First-principles data

When a phosphorus-for-tellurium substitution (P_Te) (site 1 of 4) in monoclinic Ge4SeSnTe4 (Cm) (sublattice concentration 1/12) is calculated with DFT-PBEsol, the computed widest gap near the Fermi level is 0.222 eV and the computed gap between filled and empty levels is 0.000 eV.